Calculations on an α-In2Se3-type monolayer of AlInSe2Te (Se-Al-Te-In-Se from the bottom) (the polar form is the one with its fourfold metal below, uniform polarization reversal at fixed lattice, starting with the fourfold metal below and sixfold above, s is the path length over all atoms) with r2SCAN+rVV10 (remark: not checked against measurements) yield a V(top vacuum) − V(bottom vacuum) at s = 0.38 Å of -1.39 V, a V(top vacuum) − V(bottom vacuum) at s = 0.77 Å of -1.30 V, a V(top vacuum) − V(bottom vacuum) at s = 1.17 Å of -1.17 V, a V(top vacuum) − V(bottom vacuum) at s = 1.55 Å of -0.99 V, a V(top vacuum) − V(bottom vacuum) at s = 1.94 Å of -0.69 V and a V(top vacuum) − V(bottom vacuum) at s = 2.33 Å of -0.30 V.